PBE+D3(BJ) gives a two-dimensional structure of monoclinic Sn$_3$S$_2$Se$_4$ (space group C2/m, No. 12) (layer number N = 1) a hole eff. mass (directional harmonic avg.) of 0.410 m_0.